Task: estimate the DFT (r2SCAN) result for L12 LuAl3 (Pm-3m) (remark: doubtful).
Answer: average Fermi velocity 7.865 10⁵ m/s

Q: What does MEAM (force field) give for hexagonal PdNi2 intermetallic (P63/mmc) (P = 2.5 GPa)?
A: The volume per atom is 12.6 A^3/atom.

Task: estimate the DFT (PBEsol) result for rhombohedral ordered In0.4Al0.6P0.6As0.4 (R3m) (under biaxial strain of +1.6% in the (0001) plane).
Answer: mh* (harmonic average over directions) 0.228 m0, energy difference ΔE with respect to the unstrained lattice 5.543 meV/atom and mean in-plane normal stress in the tension-positive convention 2.349 GPa

Q: What does PBE0@PBE give for tetragonal AlTaO4 (aluminium tantalate) (I41md)?
A: The computed energy band gap is 5.32 eV.

Experimentally, GeBi4Te7 (P-3m1) has a band gap of 0.21 eV (electrical resistivity).
Q: What does HSE06@PBE give for trigonal GeBi4Te7 (P-3m1)?
A: The computed energy band gap is 0.68 eV.

Experimentally, FeAlO3 (orthorhombic, Pna21) has a saturation moment per atom of 0.08 μB (powder, approximate, spontaneous magnetization per Fe).
Task: estimate the DFT-LDA result for rhombohedral iron aluminum oxide FeAlO3 (R-3).
Answer: total magnetic moment per atom 0.00 μ_B/atom

In the lab, unstrained SiC (3C, F-43m) shows a band gap of 2.2 eV (298 K).
Q: What does RPBE give for 3C-SiC (F-43m) (+2% biaxial strain in the (111) plane)?
A: The computed energy band gap is 1.27 eV.

Q: What does MACE-MPA-0 (machine-learned potential) give for orthorhombic vanadium niobium oxide VNbO4 (Cmmm) (uniaxial [100] strain of +2.4%)?
A: The energy difference ΔE with respect to the unstrained lattice is 7.026 meV/atom and the uniaxial normal stress (compression negative) is 8.047 GPa.

Q: What does DFT (PBE) give for orthorhombic strontium lead zirconium oxide SrPbZr2O6 (Pmm2)?
A: The crystal density is 6.420 g/cm3, the average nearest-neighbour interatomic distance is 2.162 Å, the unit cell dimension a is 4.158 Å, the unit-cell parameter b is 8.349 Å, the lattice parameter c is 4.272 Å and the average distance from the Sr site to its 12 nearest neighbors is 2.951 Å.

Task: estimate the DFT (PBE) result for orthorhombic barium calcium hafnium oxide Ba2CaHf3O9 (Amm2) (uniaxial [100] strain of -2.4%).
Answer: volume per atom 14.3 A^3/atom

Q: What does DFT (PBEsol) give for monoclinic hafnium cobalt nickel silicide Hf6CoNi3Si6 (Cm)?
A: The volume per atom is 14.8 A^3/atom.

Q: What does DFT (PBEsol) give for Ga3RuC4 (Immm)?
A: The volume per atom is 11.3 A^3/atom.